First-principles data

[r²SCAN] a-InGaZnO (In:Ga:Zn = 2:3:1), Ga atom (bonded to 4 O; to 5 O without the defect; 2.80 Å from the defect) at an O vacancy (charge 0; the missing O was bonded to 1 In and 2 Ga; nearest metals Ga at 1.6 Å, In at 1.7 Å, Ga at 2.8 Å, Ga at 3.2 Å and Ga at 3.6 Å) (remark: not checked against measurements; a learned potential made the glass; includes a lasting rearrangement of the glass; with the core hole its sign may differ): initial-state contribution to the Ga 1s binding energy shift from the average over Ga atoms in the defect-free film = 0.32 eV, defect-induced initial-state shift in the Ga 1s binding energy of the same atom = 0.06 eV
[r2SCAN on HSE06 geometries] corundum (Al2O3), Ga on the Al site adjacent to Hf on the Al site, defect charge 0, electron spin 1/2, point symmetry ~C3 (remark: this charge is never the stable one): total spin population on the Al atoms = 0.02 electrons, total spin population on the Ga atoms = 0.33 electrons, total spin population on the Hf atoms = 0.21 electrons, total spin population on the O atoms = 0.44 electrons
[r²SCAN] layered hexagonal (held flat) ZnS with Cd on 4.17% of the cation sites, stress-free, one quasi-random Zn46Cd2S48 cell (remark: not checked against measurements): a = 3.952 Å, unit-cell dimension along the c axis = 5.965 Å
[r2SCAN+rVV10] Co4 adsorbed on NH2-terminated α-cristobalite SiO2(101) with 4.9 groups per nm², minimum-energy surface-parallel geometry (remark: may include a change of the surface itself; the surface is metastable, as it has a lower form; the flat form isn't level): minimum Co-Co interatomic distance in the cluster = 2.15 Å, shortest adsorbate–N(surface) distance = 1.94 Å, net atomic charge summed over the cluster, Bader method = 0.24 e, net spin magnetization of the cluster by Hirshfeld partitioning = 6.2 Bohr magnetons, adhesion energy from a single-point free-cluster reference at the supported geometry (positive if bound) = 2.06 eV
[ωB97M-V//r2SCAN+rVV10] 3/4-ML F-covered AlN(0001) (ML = one F per top Al), reaction Al* + F* + HCOOH(g) → Al(HCOO)* + HF(g) at a top Al atom (originally bonded to 3 N and 3 F), surface area of 1.33 nm² per cell (remark: not checked against measurements; the polar slab has an unscreened field): reaction energy ΔE for taking up the ligand = -1.53 eV
[r2SCAN (VASP)] Ag (space group Fm-3m), Be on Ag's site at the coherent twin boundary on (111), relative to its site in the bulk (remark: not checked against measurements): E_site at d = 0.0 Å from the fault center (hexagonal layer) = -0.013 eV, segregation energy in a cubic-stacked layer 2.4 Å from the fault centre = 0.006 eV, segregation energy in a cubic-stacked layer 4.8 Å from the fault centre = 0.000 eV
[HSE06 on r2SCAN geometries] amorphous indium zinc oxide with an atomic In:Zn ratio of 1:3, Zn atom (neighbours O at 1.99, 2.01 and 2.06 Å; H at 1.56 Å; nearest metal Zn at 2.88 Å; 1.56 Å from the defect) at interstitial H (charge -1; as H on metal; nearest metals Zn at 1.6 Å, Zn at 2.4 Å, Zn at 2.4 Å, Zn at 2.7 Å and Zn at 3.2 Å) (remark: such values missed their lab check; a learned potential made the glass; usually not the lowest form at this charge; includes a lasting rearrangement of the glass): C_Q(⁶⁷Zn) = -27.8 MHz, EFG asymmetry parameter η = 0.68
[r²SCAN] substitutional Co on an W site at the coincidence interface between tetragonal WSi2(110) and Si-terminated cubic 3C-SiC(111), one solute atom per 0.71 nm², with SiC strained -1.7% and -2.5% to fit a 4:9 surface-cell match at 0.2° rotation (remark: not checked against measurements; an idealized interface, with no sites tried inside the SiC): impurity segregation energy at the most favourable site with respect to a substitutional lattice site in bulk WSi2 (negative = exothermic) = -1.90 eV
[GGA-PBEsol] magnesium and molybdenum co-doped o-HfO2 (Pbcn), dopant contents 3.12% Mg and 3.12% Mo of cation sites, fully relaxed, single Hf30MgMoO64 SQS (remark: not checked against measurements): short lattice constant of the pseudocubic cell = 4.893 Å, middle pseudocubic lattice parameter = 5.192 Å, long-axis lattice parameter of the pseudocubic cell = 5.713 Å
[HSE06 at r2SCAN's lattice] wurtzite ZnO (space group P63mc, no. 186), Ga on the Zn site adjacent to Na on the Zn site, charge 0, C1 symmetry, local vibrational mode: the highest of 3 found about its light atoms, mostly of atoms other than the defect's Na (remark: its lab check passed, but had no case like this; the defect has a further local mode, which wasn't calculated): vibrational frequency in the harmonic approximation = 681 cm^-1
[rev-vdW-DF2] H adatom on Si-terminated RhSi(011) (MnP type, b < a < c setting) with 6.3 Cl nm⁻² preadsorbed, in-plane cell area 1.58 nm² (remark: this method missed its lab check on clean surfaces): ΔE_form, H2(g) reference = -0.39 eV, adsorption energy relative to that on the clean surface (positive = destabilized) = -0.10 eV
[HSE06 on r2SCAN geometries] amorphous In-Ga oxide (In:Ga = 2:1), O atom (bonded to 1 In and 3 Ga; to 3 Ga without the defect; 3.87 Å from the defect) at an O vacancy holding two H (charge 0; as two H on metals; the missing O was bonded to 2 In and 2 Ga; nearest metals In at 1.9 Å, Ga at 2.1 Å, In at 2.1 Å, Ga at 2.9 Å and Ga at 3.4 Å) (remark: such values missed their lab check; a learned potential made the glass; includes a lasting rearrangement of the glass): oxygen-17 quadrupolar coupling C_Q = 3.45 MHz
[r²SCAN] Be atom dissolved interstitially in amorphous W64B20N16, optimized from starting points in the largest free-volume pockets, avg. over sites (remark: a learned potential made the glass): μ(Be) at the equilibrium site = 0 Bohr magnetons, equilibrium distance between Be and the closest atom = 1.70 Å
[HSE06 on r2SCAN geometries] amorphous gallium zinc oxide with an atomic Ga:Zn ratio of 5:1, O atom (bonded to 3 Ga at 1.84 to 2.03 Å) (the higher in coupling of 2 such), pristine, quenched model 4 (remark: such values missed their lab check; a learned potential made the glass): oxygen-17 quadrupolar coupling C_Q = 5.70 MHz
[ωB97M-V//r2SCAN+rVV10] fluorinated monoclinic HfO2(-111), with 18.3 F per nm², ligand transfer F* + TiCl4 → Cl* + TiFCl3, which hands Cl to a top Hf atom (originally bonded to 5 F and 3 O; already with 2 Cl in place of as many F; already 2.8 Å from its original site), 1.31 nm² cell (remark: r2SCAN+rVV10 missed its lab check on barriers; a higher saddle may lie on the way; a lower path may exist; the barrier may be largely the molecule's release from another site; the starting surface has a lower form; the surface is metastable, as it has a lower form): transition state energy with respect to the separated reactants = 0.33 eV, reverse reaction barrier with an intermediate as the initial state = 0.05 eV
[r²SCAN] diamond (C), substitutional Au dopant, μ_tot(q = +2) = 1 μB, μ_tot(q = +1) = 2 μB (remark: the spin is unsure; the carrier changes its orbital on the way; from an extrapolated curve; such barriers missed their lab check, and real ones can be far lower): E_b,p (classical, CC diagram, q = +1 before capture) = 0.02 eV, Marcus activation energy for hole capture by the defect in charge state +1 = 0.02 eV
[optB88-vdW on rev-vdW-DF2 geometries] clean RuO2(110) surface, ordered monolayer of the phosphonic acid C12H27O3P (R-PO(OH)2 → RPO3H* + H*, R = dodecyl, H* on a surface anion), 5.1 molecules/nm², 2 per cell (remark: not checked against measurements; r2SCAN+rVV10's magnetism here may be an artefact; not every molecule is bonded to the surface; protons moved, so the layer isn't quite the equation's product; without spin, though the layer may be magnetic): reaction energy per molecule relative to the uncoated surface and gas-phase molecules (negative = favorable) = -3.88 eV
[r2SCAN+rVV10] bare β-Ga2O3(010), F atom (in F5W; bonded to W, and to Ga of the surface; F-W 2.06 Å, F-surface Ga 1.90 Å) of reacted WF6 (split into F5W (on Ga and O) and F (on Ga)), coverage 0.73 per nm² (remark: the surface is metastable, as it has a lower form; other products may be lower): height h above the top non-H atom of the adsorbate-free slab = 1.1 Å
[LAK on r2SCAN geometries] amorphous In-Ga-Zn oxide (In:Ga:Zn = 4:1:1), O atom (bonded to 2 In and 1 Ga; 2.61 Å from the defect) at an O vacancy holding two H (charge 0; as two H on metals; the missing O was bonded to 4 In; nearest metals In at 2.1 Å, In at 2.2 Å, In at 2.3 Å, In at 2.4 Å and Ga at 3.2 Å) (remark: such values missed their lab check; a learned potential made the glass): oxygen-17 quadrupolar coupling C_Q = 5.33 MHz
[PW6B95-D3(BJ)//ωB97X-D3(BJ)] gas-phase conversion of MoOCl2I2 to MoOClI3 via protonolysis by HI with release of HCl (remark: the same calculation in ωB97M-V missed its lab check on transition metals' reaction enthalpies): ΔH of reaction at 298 K = -16.9 kJ mol⁻¹
[r²SCAN] AlCo (space group Pm-3m, no. 221), under (110)[001] shear, all other stress components relaxed (remark: run without spin, though a magnetic state lies lower at the highest stress): smallest cobalt–aluminum separation at maximum stress between atoms that were neighbours at zero strain = 2.3 Å, length of the longest original Co–Al bond at the stress maximum = 2.90 Å, min. Co-Co distance at max. stress (neighbors defined at zero strain) = 2.78 Å, max. Co-Co interatomic distance at max. stress (zero-strain neighbor list) = 2.97 Å, min. Al-Al distance at max. stress (neighbors defined at zero strain) = 2.78 Å, max. Al-Al interatomic distance at max. stress (zero-strain neighbor list) = 2.97 Å
[LDA] polar orthorhombic (Pca21) HfO2 with Ba on 3.12% of the cation sites and Nb on 6.25% of the cation sites, stress-free, one quasi-random Hf29Nb2BaO64 cell, uniform polarization reversal with the polar and spacer layers swapping roles (remark: not checked against measurements): total energy change on polarization reversal with the dopant configuration frozen = -0.4 meV per formula unit, c-axis spontaneous polarization, half the polarization change on switching = 56.9 μC/cm2
[r2SCAN on HSE06 geometries] 4H-SiC, B on the C site adjacent to Ga on the Si site, 4H polytype, charge -1, spin 1/2, on the hexagonal site of Si and the quasi-cubic site of C, about Cs symmetry, nucleus: B with 3 Si at 1.91 Å and 1 Ga at 2.12 Å, part of the defect and with the most spin: C_Q(¹¹B) = 2.43 MHz, ∫(ρ↑ − ρ↓) dV over the atom's Voronoi cell = 0.413 electrons
[HSE] (V_O + Cl) complex near the SiO2/Si0.75Ge0.25(001) interface with Si0.75Ge0.25 coherently strained to Si, at a depth of 0.3 Å in the Si0.75Ge0.25 from interface 1 (remark: one site in one model; this method missed its lab check): energy of the +1/-1 transition level relative to the valence-band edge of Si0.75Ge0.25 = 0.86 eV